Calculated properties

When Mo2ZrO8 (space group No. 12) is calculated with vdW-DF-cx, the energy of formation is -2.40 eV per atom.
When Tb2Pb2O7 (space group No. 227) is calculated with r²SCAN, the energy of formation is -2.33 eV per atom.